DFT results

* SnFeMgLaO₆ (space group #7): r2SCAN+U effective hole mass along a direction 11° from the a axis 2.7 m₀, effective mass of holes in the b direction 3.0 m₀, effective mass of holes at 11° to the ab-plane normal 14 m₀
* YScTe2 (space group Imm2): r2SCAN+rVV10 atomic volume 27.3 A^3/atom
* PtCu₂Si (space group #71): r2SCAN average QTAIM charge of Cu 0.17 e, average QTAIM charge of Pt -1.08 e, average QTAIM charge of Si 0.74 e
* NO₂PF₆ (space group #65): r2SCAN+rVV10 electron effective mass for density of states calculations 10 m₀, conduction band effective density of states Nc at room temperature 8.1e+20 per cm³, energy distance from the lowest conduction band to the next 0.11 eV, mh 13 m₀, density of states effective mass of holes 16 m₀, valence-band effective DOS at room temperature 1.7e+21 per cm³
* Zn₈Pd₃Ba₃ (space group #71): r2SCAN ε′(633 nm) -7.0, absorptive part ε2 of the complex permittivity for 633 nm light 11
* CuPt₂Nb (space group #123): r2SCAN DOS at the Fermi level (SOC included) 0.59 per eV per atom, SOC-corrected cohesive energy 5.63 eV atom⁻¹
* ZrHf₂N₂ (space group #166): r2SCAN Fermi-level density of states 0.27 per eV per atom
* C₁₇H₁₃ClN₄O (space group #2): r2SCAN+rVV10 N 2p orbital occupancy per atom 3.4, N 2p-band center vs. VBM (occupied states) -4.67 eV, Cl 3p orbital occupancy per atom 5.1, Cl 3p-band center vs. VBM (occupied states) -3.81 eV
* C₁₂H₁₁BrN₂O₂ (space group #2): HSE06 theoretical band-gap energy 3.40 eV
* Ca2Pd4CuGa3 (space group P-4m2): r2SCAN optical absorption per unit volume of a small spherical particle in water between 400 and 700 nm 27 μm²/μm³, optical absorption per unit volume of a small spherical particle in water between 700 and 1350 nm 4.2 μm²/μm³
* NiSc2GeO6 (space group R3): r2SCAN+U average volume of nickel atoms by Bader partitioning 9.0 Å³, average volume of scandium atoms by Bader partitioning 8.5 Å³, average volume of germanium atoms by Bader partitioning 6.2 Å³, average volume of oxygen atoms by Bader partitioning 12.2 Å³
* InLiTeS (space group #9): r2SCAN+rVV10 shifted to the HSE06 gap theoretical excess of the optical onset over the energy gap 0.08 eV, direct-transition absorption onset at α = 10 × 10⁴ cm⁻¹ 3.07 eV, α_direct at λ = 589 nm 0.00 per μm, ideal solar conversion efficiency of a 0.5 micron thick PV cell without phonon-assisted absorption 12.1 %
* MgHfN2 (space group R-3m): HSE06 theoretical Eg (direct) 3.47 eV, theoretical Eg (with SOC) 2.14 eV, theoretical SOC-corrected minimum direct gap 3.36 eV
* Al₂GaBiS₆ (space group #15): r2SCAN+rVV10 pressure coefficient of the band gap dE_g/dP -239 meV/GPa, theoretical band gap volume deformation potential 3.59 eV, theoretical change in the smallest direct energy gap per unit volumetric strain 2.96 eV, bulk modulus 15.0 GPa
* AlGa₂Hf (space group #123): r2SCAN DOS at the Fermi level (SOC included) 0.38 per eV per atom
* KGdO2 (space group P63/mmc): r2SCAN shifted to the HSE06 gap n⊥c (λ = 589 nm) 1.91, refractive index nc at 589 nm 1.81